First-principles data

formula & symmetry & method & result \\
\hline
SnP$_{2}$N$_{4}$ & Pna2$_{1}$ & r²SCAN+rVV10 & net magnetization 0.00 μ_B/atom \\
TcSc₂₂CaSe₂₄S₂₄ & P1 & r2SCAN meta-GGA & E$_{f}$ -1.62 eV/atom \\
(010)-oriented Sr$_{2}$LaTaO$_{6}$ surface & Pc & HSE06, as a correction to r²SCAN & electron affinity χ calculated with HSE06 0.70 eV; ionization energy (HSE06) 6.46 eV \\
SbAs & R3m & r²SCAN+D4 & E$_{f}$ -0.01 eV/atom \\